compound, space group, case, method, remark, result
Au₁₀BiSn, C2, uniaxially strained by -1.6% along [100], DFT (PBE), -, electronic density of states near the Fermi level (within about 0.4 eV) 0.314 states/eV per atom; strain-induced change in total energy 0.890 meV/atom; longitudinal stress in uniaxial tension (+) or compression (−) -0.666 GPa
spinel Cr₂FeS₄, -, -1.5% biaxial strain parallel to (001), DFT (PBEsol), not the ground state; doubtful, electronic density of states near the Fermi level (within about 0.4 eV) 0.741 states/eV per atom; spin polarisation near the Fermi level -44.22 %
Cu₅EuKPd₅, Cmm2, -, DFT (r2SCAN), doubtful, electronic density of states near the Fermi level (within about 0.4 eV) 0.624 states/eV per atom; spin polarisation near the Fermi level 53.36 %
C₅Ti₈, R3̄m, uniaxially strained by +1.5% along [0001], RPBE, -, electronic density of states near the Fermi level (within about 0.4 eV) 0.513 states/eV per atom
NbMo2ReS8, P-6m2, -1% biaxial strain in the (0001) plane, PBE+D3(BJ), -, electronic density of states near the Fermi level (within about 0.4 eV) 0.400 states/eV per atom; spin polarisation near the Fermi level 9.30 %; largest local magnetic moment (spin contribution) 0.350 μB; strain-induced change in total energy 2.831 meV/atom; mean biaxial stress (tension positive) -2.223 GPa
Ti4CoNi3Si4, Pm, -1% biaxial strain in the (001) plane, DFT (PBE), -, electronic density of states near the Fermi level (within about 0.4 eV) 0.628 states/eV per atom; strain-induced change in total energy 2.708 meV/atom; mean biaxial stress (tension positive) -3.193 GPa
ordered WSnSe₀.₅Te₃.₅, Pm, -, optB88-vdW, -, electronic density of states near the Fermi level (within about 0.4 eV) 0.549 states/eV per atom
NbO₈Zr₃, P4̄m2, -, revPBE, doubtful, electronic density of states near the Fermi level (within about 0.4 eV) 0.255 states/eV per atom
In₃Pd₈Sn, P6̄m2, -, DFT (PBEsol), -, electronic density of states near the Fermi level (within about 0.4 eV) 0.395 states/eV per atom
C₅W₆, C2/m, -, DFT (LDA), -, electronic density of states near the Fermi level (within about 0.4 eV) 0.341 states/eV per atom
HfN₂V, P4/mmm, opposite spins on successive (110) layers, DFT (PBEsol), -, electronic density of states near the Fermi level (within about 0.4 eV) 0.650 states/eV per atom; largest local magnetic moment (spin contribution) 1.109 μB; energy relative to the solution obtained from ferromagnetic initial spins -11.91 meV per V atom
CrNbO₁₀Te₂, P4, -, DFT (PBE), -, electronic density of states near the Fermi level (within about 0.4 eV) 0.182 states/eV per atom
C₃Ge₄Si₇, R3m, -, GFN1-xTB (tight binding), -, electronic density of states near the Fermi level (within about 0.4 eV) 0.095 states/eV per atom
B₂Ni₁₃Y₃, P6/mmm, P = 1.5 GPa, DFT (LDA), -, electronic density of states near the Fermi level (within about 0.4 eV) 0.772 states/eV per atom; largest local magnetic moment (spin contribution) 0.001 μB
AgGeLi₂, R3̄m, -, DFT (PBE), -, electronic density of states near the Fermi level (within about 0.4 eV) 0.188 states/eV per atom
C₄Si₂Ta₃Ti₃, P3m1, -, DFT (LDA), -, electronic density of states near the Fermi level (within about 0.4 eV) 0.384 states/eV per atom
FeH₂MnO₄, Pmc2₁, P = 4 GPa, SCAN, -, electronic density of states near the Fermi level (within about 0.4 eV) 0.210 states/eV per atom; spin polarisation near the Fermi level -100 %; largest local magnetic moment (spin contribution) 3.983 μB
C₁₂LiMg, P6/mmm, -, DFT (PBEsol), -, electronic density of states near the Fermi level (within about 0.4 eV) 0.163 states/eV per atom
S₃Se₅Ti₃W, Pm, +2.25% biaxial strain parallel to (001), PBE+D3(BJ), -, electronic density of states near the Fermi level (within about 0.4 eV) 0.553 states/eV per atom; strain-induced change in total energy 10.21 meV/atom; mean biaxial stress (tension positive) 3.861 GPa
Pt₃SSe₇Ti, Pm, uniaxially strained by +0.8% along [010], PBE+D3(BJ), doubtful: it relaxed to a cell whose proportions differ from the given one's by over 8%, electronic density of states near the Fermi level (within about 0.4 eV) 0.263 states/eV per atom; strain-induced change in total energy 0.450 meV/atom; longitudinal stress in uniaxial tension (+) or compression (−) 0.936 GPa
Ga3B3N5As, P3m1, +0.75% biaxial strain in the (0001) plane, rev-vdW-DF2, -, electronic density of states near the Fermi level (within about 0.4 eV) 0.126 states/eV per atom; strain-induced change in total energy 1.382 meV/atom; mean biaxial stress (tension positive) 3.163 GPa
CoO₂Sn, Pmmm, -, MS2, doubtful, electronic density of states near the Fermi level (within about 0.4 eV) 0.468 states/eV per atom
Se₂V, P3̄m1, +2.25% biaxial strain parallel to (0001), r²SCAN+rVV10, -, electronic density of states near the Fermi level (within about 0.4 eV) 0.522 states/eV per atom; largest local magnetic moment (spin contribution) 1.296 μB
AgAu₅Sn₆, P3̄m1, -, DFT (PBEsol), -, electronic density of states near the Fermi level (within about 0.4 eV) 0.339 states/eV per atom
Cu₄In₇Sn, P4̄3m, -, DFT (PBE), -, electronic density of states near the Fermi level (within about 0.4 eV) 0.344 states/eV per atom
CdS, P-6m2, -, LDA (VWN), doubtful, electronic density of states near the Fermi level (within about 0.4 eV) 0.235 states/eV per atom
MoNbSe₈W₂, P3m1, -3.6% biaxial strain parallel to (0001), DFT (LDA), -, electronic density of states near the Fermi level (within about 0.4 eV) 0.265 states/eV per atom
NaSn₅, P4̄2₁m, -, PBEsol+D3(BJ), -, electronic density of states near the Fermi level (within about 0.4 eV) 0.250 states/eV per atom
Al₄CHf₈N₃, P3̄m1, +1.5% biaxial strain parallel to (0001), DFT (PBEsol), -, electronic density of states near the Fermi level (within about 0.4 eV) 0.332 states/eV per atom; strain-induced change in total energy 6.016 meV/atom; mean biaxial stress (tension positive) 4.278 GPa
Zr3Al3C5, P63/mmc, at 3 GPa, DFT (PBEsol), -, electronic density of states near the Fermi level (within about 0.4 eV) 0.094 states/eV per atom
L12 PdFe3, Pm-3m, spins alternating (111) planes, DFT (PBE), -, electronic density of states near the Fermi level (within about 0.4 eV) 1.610 states/eV per atom; largest local magnetic moment (spin contribution) 2.426 μB; E − EFM (reference started ferromagnetic) 187.4 meV per Fe atom
Mo₃ReS₈, P6̄m2, uniaxially strained by -3% along [11̄00], GFN1-xTB (tight binding), doubtful: it relaxed to a cell whose proportions differ from the given one's by over 8%, electronic density of states near the Fermi level (within about 0.4 eV) 0.204 states/eV per atom; strain-induced change in total energy 5.711 meV/atom; longitudinal stress in uniaxial tension (+) or compression (−) -3.479 GPa